Calculated properties

Within GLLB-SC, chalcopyrite silver aluminum selenide (I-42d) (-0.5% [001] uniaxial strain) is found to have a calculated E_gap of 2.58 eV. In the lab, unstrained AgAlSe2 (chalcopyrite, I-42d) shows a band gap of 2.55 eV.

Ba2CN2Cl2 (C2/m) was studied in DFT-PBEsol, where its cell volume per atom equals 24.0 Å³ per atom.

BiNiSn (R-3m) was studied in r²SCAN+D3(BJ), where its cell length a equals 4.231 angstrom, its cell length c equals 26.37 angstrom, its mass density equals 9.417 g/cm3 and its average distance from each atom to its closest neighbor equals 2.626 angstrom.

Within DFT-PBEsol, CaMn2P2 (I4/mmm) is found to have a total magnetic moment per atom of 0.41 Bohr magnetons per atom.

Cs4N8Sb3Ta (P-4) was studied in DFT-r2SCAN, where its orientationally averaged effective hole mass (harmonic average) equals 1.197 mₑ.

CInOY (R-3m) was studied in DFT-r2SCAN, where its second-order elastic constant C13 equals 81.21 GPa, its second-order elastic constant C33 equals 223.2 GPa, its second-order elastic constant C44 equals 57.43 GPa, its νH equals 0.264, its polycrystalline longitudinal elastic wave velocity vl equals 6.240 km s⁻¹ and its transverse elastic wave velocity in the polycrystal equals 3.531 km s⁻¹.

Within MACE-MPA-0 (machine-learned potential), NTaV (P4/nmm) is found to have a formation energy per atom of -0.92 eV per atom.

Within SevenNet-l3i5 (machine-learned potential), NTa3Zn (Cmcm) (remark: without LO-TO splitting) is found to have a highest phonon wavenumber at q = 0 (without LO–TO splitting) of 539 1/cm.

Within DFT-r2SCAN, CdLi4N2 (C2/m) (biaxially strained by +1.2% in the (0001) plane) (remark: doubtful) is found to have a 589 nm extinction coefficient of 0.246.

N2PbTi4Zn (P-6m2) was studied in DFT-r2SCAN, where its cell volume per atom equals 14.0 Å³ per atom.

In2AsSb (F-43m) was studied in DFT-r2SCAN, where its cell volume per atom equals 31.8 Å³ per atom.

Within rev-vdW-DF2, CaSn2Cd3O6 (P4mm) is found to have a D(E) averaged from about 0.4 eV below to about 0.4 eV above EF of 0.144 states/eV per atom.

Au2In6Pd (C2/m) (ordered variant in Immm) was studied in DFT-PBEsol, where its cell volume per atom equals 22.4 Å³ per atom.

Ba2Nb5O9 (P4/mmm) (+2.25% biaxial strain parallel to (100), zero out-of-plane strain) was studied in BLYP, where its D(E) averaged from about 0.4 eV below to about 0.4 eV above EF equals 0.215 states/eV per atom.

CoPtAg2Al4 (P4mm) was studied in DFT-PBEsol, where its cell length a equals 2.923 angstrom, its cell length c equals 13.47 angstrom, its mass density equals 8.335 g/cm3 and its average distance from each atom to its closest neighbor equals 2.620 angstrom.

Within rev-vdW-DF2, ordered Sn0.625Ge0.375O (P4mm) (ordering with P4mm symmetry, 33% of pairs unlike) is found to have an E − E(P4mm order, 50% unlike pairs) of 4.138 meV/atom.

Within DFT-r2SCAN, Ge2O4Sn (C2/m) is found to have a me* of 0.46 mₑ.

Pd5Co2Sn (I4/mmm) was studied in DFT-HSE06, where its D(E) averaged from about 0.2 eV below to about 0.2 eV above EF equals 0.296 states/eV per atom, its spin polarisation in the vicinity of the Fermi level equals -15.14 % and its highest spin moment of any atom equals 2.502 μ_B.

Within AM05, Cs2Na2HfTe4 (C222) is found to have a me* of 1.10 mₑ.

AgMnS2 (P6_3/mmc) was studied in DFT-r2SCAN (remark: doubtful: it relaxed to a cell whose proportions differ from the given one's by over 8%), where its total magnetic moment per atom equals 1.00 Bohr magnetons per atom.

C5H9I4Hg2NO2 (P1) was studied in HSE06+D3, where its cell volume per atom equals 17.8 Å³ per atom.

Within vdW-DF2, carbon tetrabromide phase II (under 8 GPa pressure) (remark: doubtful) is found to have an orientationally averaged effective hole mass (harmonic average) of 0.965 mₑ.

Within DFT-HSE06, Al10TiW (P312) (biaxially strained by +1.5% in the (0001) plane) is found to have a D(E) averaged from about 0.4 eV below to about 0.4 eV above EF of 0.287 states/eV per atom and a spin polarisation in the vicinity of the Fermi level of -34.83 %.

Co6MoTi5 (Cmmm) was studied in r²SCAN+rVV10, where its cell volume per atom equals 13.2 Å³ per atom.

Ba2InTe4 (P2_1/m) (biaxially strained by +2% in the (001) plane) was studied in DFT-r2SCAN, where its cell length a equals 8.538 angstrom, its b-axis length equals 6.971 angstrom, its cell length c equals 9.809 angstrom, its mass density equals 5.367 g/cm3, its average distance from each atom to its closest neighbor equals 3.009 angstrom and its shortest bond length from Ba to its first coordination sphere equals 3.558 angstrom.

Within DFT-HSE06, RbAlSe2O8 (P-3m1) is found to have a calculated direct band gap of 5.093 eV.

Within PET-OMat-S (machine-learned potential), V2CrSi6 (C222) is found to have a lowest ω_opt(Γ) (< 0 if imaginary) of 178.4 1/cm.

Within DFT-PBEsol, ordered GaP0.5Sb0.5 (P3m1) (ordering with P3m1 symmetry, 12% of pairs unlike) is found to have a calculated E_gap of 0.00 eV.

Within DFT-r2SCAN, Al9NiRu2Ti4 (P4mm) (+2% [001] uniaxial strain) is found to have a cell length a of 3.876 angstrom, a cell length c of 15.80 angstrom, a mass density of 4.862 g/cm3, an average distance from each atom to its closest neighbor of 2.693 angstrom, a shortest bond length from Ni to its first coordination sphere of 2.643 angstrom and a maximum distance from Ni to its first-shell neighbors of 2.741 angstrom.

Within DFT-PBEsol, Ca2PbPd2Sn3 (Cm) is found to have a formation energy per atom of -0.67 eV per atom.

Se4Te3 (C2/m) (under 1.5 GPa pressure) was studied in HSE06+D3(BJ) (remark: doubtful), where its calculated direct band gap equals 0.523 eV.

BiCdPSr2 (Cmc2_1) was studied in DFT-PBEsol (remark: doubtful: the gap is so narrow that the bands may be inverted), where its orientationally averaged effective hole mass (harmonic average) equals 0.086 mₑ.